DFT results

Task: estimate the LAK result for Pb4SnS3TeSe (Imm2) (remark: doubtful: it includes the strain energy of another functional's geometry).
Answer: energy relative to the composition-weighted average of Pb4SnS3Se2 and Pb4SnS3Te2 in their Imm2 forms -4.944 meV atom⁻¹